Calculated properties

Q: What does r²SCAN give for a BeAlCrSe₄(001) slab in Imma?
A: The ionisation energy is 5.6 eV.

Task: estimate the phonons alone in r2SCAN, at 300 K result for Y₃GeSe₂ in Immm.
Answer: r2SCAN electron mean free path at 300 K, including any spin-orbit correction 11.6 nm and ρph(300 K) from r2SCAN with any SOC correction 20.01 micro-ohm cm

Task: estimate the DD-RSH-CAM with spin-orbit coupling result for BaSrSi in Pnma.
Answer: calculated band gap 0.2 eV

Q: What does r2SCAN+rVV10 give for CsRb₂BaBi₄O₁₂ in P4/mmm?
A: The net magnetic moment μ is 0.0 Bohr magnetons per atom.

Q: What does r2SCAN, for the best-conducting or the mean polarisation give for Ca₉Pd in R3̄?
A: The energy of the lowest-lying plasmon mode for the most conducting or the mean polarization is 4.17 eV.

Task: estimate the r²SCAN result for Ir₄ZnAl₃ in Im3̄m.
Answer: volume 13 Å³/atom

Q: What does r²SCAN give for TaNbVIr3Ge3 in Imm2?
A: The ρ is 11.91 g/cm3, the energy above the lowest-energy combination of other phases is 10 meV/atom and the cohesive energy per atom is 6.44 eV/atom.

Task: estimate the r2SCAN+rVV10 result for As₂S₃ in C2/c.
Answer: net magnetic moment μ 0.0 Bohr magnetons per atom

Q: What does r2SCAN+U with independent particles and r2SCAN+U's gap give for Ba₂CuO₃ in Cmcm?
A: The polarization anisotropy of the absorption onset is 1.48 eV, the independent-particle electronic dielectric constant is 5.95 and the absorption coefficient at 589 nm is 25.04 per μm.

Task: estimate the r²SCAN result for PrCu₂Al₃ in P6/mmm.
Answer: volume 17 Å³/atom

Task: estimate the r²SCAN result for Ni₂BeSi₂ in P3̄m1.
Answer: shear modulus G 107 GPa and tensile modulus 270 GPa

Task: estimate the r2SCAN, with a whole hole result for ZnGaNOF₆ in Pnma (element: N, hole: whole).
Answer: position of the first maximum in the first derivative of the full-core-hole N K-edge XAS spectrum 401.5 eV, photon energy of the first N K-edge NEXAFS peak (FCH) 401.9 eV, absorption cross-section at the first N K-edge peak with a full core hole 16.139 Mb and energy of the strongest N K-edge peak (full core hole) 401.9 eV

Q: What does r²SCAN give for Na₂YScS₄ in R3̄m?
A: The shear modulus G is 36 GPa and the tensile modulus is 87 GPa.

Task: estimate the r2SCAN+rVV10 result for Sr₆Ge₅N₂ in Pmmn.
Answer: volume 25 Å³/atom

Task: estimate the Boltzmann equation in r2SCAN+rVV10 result for Rb₂CdGeTe₄ in I4̄2m (temperature: 300).
Answer: average lattice thermal conductivity at 300 K (r2SCAN+rVV10) 0.92 W/m·K, κ_lat along the lowest-conductivity axis (T = 300 K, BTE, r²SCAN) 0.70 W/m·K, lattice thermal conductivity anisotropy ratio κ_max/κ_min at 300 K (BTE, r2SCAN) 1.94, average phonon linewidth-to-frequency ratio at 300 K from the Boltzmann transport equation with r2SCAN 2.73 % and wave-like tunneling fraction of the lattice thermal conductivity at 300 K from the Boltzmann transport equation with r2SCAN 7.85 %

Task: estimate the r2SCAN+rVV10 result for Ge₆W₈Mo₃As₆Te₅Se₂S₁₅ in P3.
Answer: formation energy per atom -0.5 eV/atom